First-principles data

## 4H-GeC, +2% biaxial strain in the (0001) plane
DFT-HSE06 results
calculated band gap: 2.95 eV

## Cl2 Sr1 (#58), on the lattice of CaCl2
HSEsol results
calculated band gap: 6.87 eV
measured: unstrained Cl2 Sr1 (Fm-3m): band gap = 7.5 eV

## Lu1 O6 Pb2 Sb1 (#123)
DFT-PBEsol results
calculated band gap: 0.34 eV

## HfTiGeSi3 (C2), +2.4% biaxial strain in the (001) plane
DFT-PBE results
calculated band gap: 0.00 eV

## C2 Si1 Zr1 (#186)
HSE06@PBE results
calculated band gap: 1.62 eV

## ordered W0.5Mo0.5O3, freestanding sheet, +1.2% uniaxial strain along a shortest lattice vector
PW91 results
calculated band gap: 0.94 eV

## ordered Sc0.5Al0.5N (#166), +2% uniaxial strain along [11-20]
DFT-HSE06 results
calculated band gap: 1.89 eV

## VB2 (P6/mmm), on the lattice of TaB2
DFT-PBEsol results
calculated band gap: 0.00 eV
measured: unstrained VB2 (P6/mmm): band gap = 0 eV (a metal, no gap)

## Nb3 O8 W1 (#10), -1% uniaxial strain along [010]
DFT-PBE results
calculated band gap: 0.00 eV

## Bi1 I1 Se1 (#62)
DFT-PBEsol results
calculated band gap: 1.41 eV
measured: optical gap = 1.32 eV (light polarised E perpendicular to c)

## zinc-blende Si0.5Sn0.5, +2% uniaxial strain along [111]
DFT-PBE results
calculated band gap: 0.20 eV

## anatase-type SnO2 (#141), at 9 GPa
WC results
calculated band gap: 1.41 eV
measured: SnO2 (phase not stated) at ambient pressure: band gap = 3.5 eV (before swift heavy ion irradiation)